[G0W0@ωB97X-D3(BJ)//ωB97X-D3(BJ)] gaseous Bi(NH2), name: amidobismuth (remark: not checked against measurements): E_B of occupied level 1 (numbered from the HOMO, degenerate levels grouped) = 7.5 eV, E_B of occupied level 2 (numbered from the HOMO, degenerate levels grouped) = 8.2 eV, E_B of occupied level 3 (numbered from the HOMO, degenerate levels grouped) = 9.5 eV, E_B of occupied level 4 (numbered from the HOMO, degenerate levels grouped) = 10.2 eV, E_B of occupied level 5 (numbered from the HOMO, degenerate levels grouped) = 11.7 eV, E_B of occupied level 6 (numbered from the HOMO, degenerate levels grouped) = 12.3 eV
[G0W0@ωB97X-D3(BJ)//ωB97X-D3(BJ)] gaseous SnEt3Cl, name: chlorotriethyltin: E_B of occupied level 1 (numbered from the HOMO, degenerate levels grouped) = 9.7 eV
[G0W0@ωB97X-D3(BJ)//ωB97X-D3(BJ)] gaseous Ti(CH2SiMe3)Cl3, name: trichloro(trimethylsilylmethyl)titanium (remark: not checked against measurements): E_B of occupied level 1 (numbered from the HOMO, degenerate levels grouped) = 10.3 eV, E_B of occupied level 2 (numbered from the HOMO, degenerate levels grouped) = 11.1 eV, E_B of occupied level 3 (numbered from the HOMO, degenerate levels grouped) = 11.5 eV, E_B of occupied level 4 (numbered from the HOMO, degenerate levels grouped) = 11.7 eV, E_B of occupied level 5 (numbered from the HOMO, degenerate levels grouped) = 11.9 eV, E_B of occupied level 6 (numbered from the HOMO, degenerate levels grouped) = 12.1 eV
[G0W0@ωB97X-D3(BJ)//ωB97X-D3(BJ)] gaseous TaCl2(OEt), name: dichloro(ethoxo)tantalum (remark: not checked against measurements; spin-contaminated): E_B of occupied level 1 (numbered from the HOMO, degenerate levels grouped) = 6.7 eV, E_B of occupied level 2 (numbered from the HOMO, degenerate levels grouped) = 11.8 eV, E_B of occupied level 3 (numbered from the HOMO, degenerate levels grouped) = 12.0 eV, E_B of occupied level 4 (numbered from the HOMO, degenerate levels grouped) = 12.3 eV, E_B of occupied level 5 (numbered from the HOMO, degenerate levels grouped) = 12.4 eV, E_B of occupied level 6 (numbered from the HOMO, degenerate levels grouped) = 13.4 eV